{"formula": "HfWSi", "sg": "Pnma, No. 62", "case": "Sn substituting for Si, 1 out of 8", "xc": "N12", "DOS near EF (about ±0.4 eV) [states/eV per atom]": 0.422}
{"formula": "BaPtAuAs2", "sg": "P4/nmm, No. 129", "case": "neutral Pt-on-As antisite defect (5-fold site), supercell of 30 atoms", "xc": "HSE06", "DOS near EF (about ±0.4 eV) [states/eV per atom]": 0.320}
{"formula": "NbMo3Fe8", "sg": "P3m1", "xc": "HISS", "DOS near EF (about ±0.4 eV) [states/eV per atom]": 0.321, "spin polarization ratio near the Fermi energy [%]": 32.82, "largest local spin magnetic moment μ_spin [μB]": 3.035}
{"formula": "ordered NiSi0.5Ge0.5", "sg": "P21, No. 4", "xc": "rSCAN", "DOS near EF (about ±0.4 eV) [states/eV per atom]": 0.385}
{"formula": "BaAuZnIn", "sg": "R3m", "xc": "r2SCAN+SOC", "DOS near EF (about ±0.4 eV) [states/eV per atom]": 0.631}
{"formula": "Cr2Pd9Sb", "sg": "P4/mmm, No. 123", "case": "neutral interstitial C atom, supercell of 24 atoms", "xc": "HSE06", "DOS near EF (about ±0.4 eV) [states/eV per atom]": 0.357, "spin polarization ratio near the Fermi energy [%]": 28.94, "M_tot per cell [μB]": 15.2, "largest local spin magnetic moment μ_spin [μB]": 3.662}
{"formula": "AgAuCu12Ga2", "sg": "Imm2", "xc": "r2SCAN", "DOS near EF (about ±0.4 eV) [states/eV per atom]": 0.264}
{"formula": "MgNbPd6", "sg": "P4/mmm", "case": "Mo substituting for Nb, 1 in 4", "xc": "PBEsol", "remark": "doubtful", "DOS near EF (about ±0.4 eV) [states/eV per atom]": 0.524}
{"formula": "Rh2PtSn", "sg": "P4/mmm, No. 123", "case": "neutral Pt-on-Rh antisite defect, supercell of 32 atoms", "xc": "r2SCAN", "DOS near EF (about ±0.4 eV) [states/eV per atom]": 0.746}
{"formula": "Mg5Y3", "sg": "Cmmm, No. 65", "xc": "BEEF-vdW", "DOS near EF (about ±0.4 eV) [states/eV per atom]": 0.847}
{"formula": "Ru2Al3", "sg": "I4/mmm, No. 139", "case": "Mo substituting for Ru, 1 out of 10", "xc": "r2SCAN", "DOS near EF (about ±0.4 eV) [states/eV per atom]": 0.288}
{"formula": "Y2PTe", "sg": "R3m, No. 160", "case": "Zr substituting for Y (3-fold site), 1 out of 14", "xc": "r2SCAN", "DOS near EF (about ±0.4 eV) [states/eV per atom]": 0.403}